Simulation summary

According to r2SCAN meta-GGA, LaRuGeSi (P2$_{1}$/m, monoclinic) has a lattice parameter a of 4.521 Å, a unit-cell parameter b of 4.194 Å, a cell parameter along the c axis of 8.522 Å, a D$_{calc}$ of 7.176 g/cm3, a nearest-neighbor distance averaged over all atoms of 2.574 Å and a β angle of the conventional unit cell of 102.6 degrees.
At the r2SCAN meta-GGA level, V$_{6}$Cu$_{3}$Ag (Amm2, orthorhombic) ((100)-plane biaxial strain: -2%) shows a lattice parameter a of 4.367 Å, a unit-cell parameter b of 4.215 Å, a cell parameter along the c axis of 13.94 Å, a D$_{calc}$ of 7.820 g/cm3, a nearest-neighbor distance averaged over all atoms of 2.500 Å and a minimum first-shell distance around Ag of 2.503 Å.
According to r2SCAN meta-GGA, Ge3Si4C3 (R3m) (at 1.5 GPa) has a lattice parameter a of 3.416 Å, a cell parameter along the c axis of 43.93 Å, a D$_{calc}$ of 4.111 g/cm3, a nearest-neighbor distance averaged over all atoms of 1.985 Å, a minimum first-shell distance around Ge of 2.078 Å and a first-shell Ge bond distance (max.) of 2.407 Å.
According to r2SCAN meta-GGA, In$_{3}$Ga$_{2}$N$_{5}$ (I$\bar{4}$m2, tetragonal) has a lattice parameter a of 3.383 Å, a cell parameter along the c axis of 24.20 Å, a D$_{calc}$ of 6.643 g/cm3 and a nearest-neighbor distance averaged over all atoms of 2.065 Å.